Calculated properties

Calculations on Mg7Pd3 (#229) with r²SCAN yield a V/N of 19.8 Å³/atom.